DFT results

formula  symmetry  system  functional  remark  result
zinc-blende indium arsenide  F-43m  In vacancy, -3 charge state, excluding phonon scattering by free carriers  PBEsol (partly with r²SCAN force constants) + T-matrix and Boltzmann transport  the same calculation in r2SCAN missed its lab check on dopants that give free carriers; the defect's scattering is probably a little low; from a small supercell, whose images affect the defect strongly; the host's gap nearly or wholly closes in this functional; a lower structure may have been missed; this charge state may not be the stable one  phononic thermal conductivity at 300 K with 1 × 10¹⁷ defects per cubic centimeter 20.7 W/mK; 300 K lattice thermal conductivity at a defect density of 1E18 cm-3 19.8 W/mK; phonon thermal conductivity at 300 K and a defect density of 1 × 10¹⁹ cm⁻³ 15.1 W/mK; lattice thermal conductivity (LTC) with 1 × 10^20 defects/cm^3 at T = 300 K 7.19 W/mK; phononic thermal conductivity at 300 K with 1 × 10²¹ defects per cubic centimetre 2.69 W/mK
zinc-blende Ge0.5Si0.5  F-43m  O_Ge defect, ordered approximant, uncharged defect, oxygen relaxed out of the substitutional site, much like a close vacancy–interstitial pair  HSE06 (partly with r²SCAN force constants) + T-matrix and Boltzmann transport  the same calculation in r2SCAN missed its lab check; from a small supercell, whose images affect the defect strongly; the real, disordered material conducts heat much less well  phononic thermal conductivity at 300 K with 1 × 10¹⁷ defects per cubic centimeter 132 W/mK; 300 K lattice thermal conductivity at a defect density of 1E18 cm-3 122 W/mK; phonon thermal conductivity at 300 K and a defect density of 1 × 10¹⁹ cm⁻³ 83.9 W/mK; lattice thermal conductivity (LTC) with 1 × 10^20 defects/cm^3 at T = 300 K 34.2 W/mK; phononic thermal conductivity at 300 K with 1 × 10²¹ defects per cubic centimetre 11.5 W/mK
alpha-beryllium oxide  -  H_O defect, defect charge -1, off-center H resembling an interstitial next to a vacancy, scattering by free carriers excluded, 1e20 defects per cm³, mean over crystal directions  HSE06 (partly with r²SCAN force constants) + T-matrix and Boltzmann transport  the same calculation in r2SCAN missed its lab check on dopants that give free carriers  phonon thermal conductivity at 300 K with the defect's mass mismatch but unchanged force constants 303 W/mK
MgO  Fm-3m  As on O's site, neutral, 1 unpaired electron, 1e20 defects/cm³  r²SCAN + T-matrix and Boltzmann transport  this method missed its lab check; leaves out scattering by the defect's spin or reorientation  phonon thermal conductivity at 300 K with the defect's mass mismatch but unchanged force constants 44.8 W/mK; κ_lat at 300 K with the defect modeled as a pure force-constant perturbation 32.5 W/mK
zinc-blende GaSb  F-43m  Ge on Ga's site, charge +1, no free-carrier scattering, 1e20 defects/cm³  HSE06 (partly with r²SCAN force constants) + T-matrix and Boltzmann transport  the same calculation in r2SCAN missed its lab check on dopants that give free carriers; the defect's scattering is probably a little low; the change in the bonds probably reaches beyond the atoms calculated  phonon thermal conductivity at 300 K with mean free paths limited to 20 nm by boundary scattering 4.62 W/mK; phonon thermal conductivity at 300 K with mean free paths limited to 100 nm by boundary scattering 11.1 W/mK; phonon thermal conductivity at 300 K with mean free paths limited to 1000 nm by boundary scattering 24.0 W/mK
w-aluminum nitride  -  B_N defect, defect charge +4, off-center B resembling an interstitial next to a vacancy, scattering by free carriers excluded, 1e20 defects per cm³, mean over crystal directions  HSE06 (partly with r²SCAN force constants) + T-matrix and Boltzmann transport  the same calculation in r2SCAN missed its lab check on dopants that give free carriers; the defect's scattering is probably a little low  phonon thermal conductivity at 300 K with mean free paths limited to 20 nm by boundary scattering 21.4 W/mK; phonon thermal conductivity at 300 K with mean free paths limited to 100 nm by boundary scattering 37.9 W/mK; phonon thermal conductivity at 300 K with mean free paths limited to 1000 nm by boundary scattering 64.9 W/mK
beta-silicon carbide  -  Br_C defect, 1E20 defects/cc, defect charge +3, free-carrier scattering off  PBEsol (partly with r²SCAN force constants) + T-matrix and Boltzmann transport  the same calculation in r2SCAN missed its lab check on dopants that give free carriers; may not be converged in the phonon mesh; from a small supercell, whose images affect the defect strongly  phonon thermal conductivity at 300 K with the defect's mass mismatch but unchanged force constants 211 W/mK
wurtzite zinc oxide  P6_3mc  La_Zn defect, 1E20 defects/cc, defect charge +1, free-carrier scattering off  HSE06 (partly with r²SCAN force constants) + T-matrix and Boltzmann transport  the same calculation in r2SCAN missed its lab check on dopants that give free carriers; the defect's scattering is probably a little low  lattice thermal conductivity perpendicular to the c axis at 300 K 28.3 W/mK; κph(300 K) along c 29.2 W/mK